ωB97M-V/SMD//B3LYP-D4 gives TS2 for Hf–O bond cleavage of HfF$_{3}$–OSi(OH)$_{3}$ by HCl in water, a cluster model of hafnium silicate (3 further explicit waters, etchant at 1 mol/L, its parts already together, a path on which the metal first binds the new group; at this point: H transfer) a Wiberg bond order (WBO) of the hafnium–oxygen bond to the leaving group of 0.46, a central Hf atomic charge (IAO) of 1.77 e and an intrinsic atomic orbital (IAO) charge of the departing oxygen of -0.94 e.
ωB97M-V/SMD//B3LYP-D4 gives TS2 for Hf–O bond cleavage in Hf(OH)F$_{2}$-OHf(OH)$_{3}$ (HfO$_{2}$ cluster model) by aqueous HF$_{2}$⁻ (3 further explicit waters, etchant at 1 mol/L, a path on which the metal first binds the new group; at this point: Hf-F forms and H transfer) a Wiberg bond order (WBO) of the hafnium–oxygen bond to the leaving group of 0.50, a central Hf atomic charge (IAO) of 1.84 e, an intrinsic atomic orbital (IAO) charge of the departing oxygen of -0.82 e and a Wiberg index of the developing Hf···F bond of 0.10.